DFT results

We ran PW91 on Ag3VO4 (silver orthovanadate) (C2/c) and found that its directional harmonic mean hole mass ⟨1/m_h*⟩⁻¹ is 1.297 m0.
We ran GGA-PBE on ZrGe2SiO8 (Pm) and found that its directional harmonic mean hole mass ⟨1/m_h*⟩⁻¹ is 1.613 m0.